DFT results

## N4 Ta3 W3 (P4mm, no. 99)
PET-OMat-S (machine-learned potential) results
elastic stiffness coefficient c44: 117.4 GPa
Poisson's ratio νH in the Hill approximation: 0.296
polycrystalline longitudinal sound velocity: 5.741 km s⁻¹
isotropic aggregate VS: 3.088 km s⁻¹
θD from elastic constants: 449.8 K

## S1 Te1 W1 (P3̄m1, no. 164), +2.4% biaxial strain in the (0001) plane
r2SCAN+rVV10 results
volume: 22.6 Å^3/atom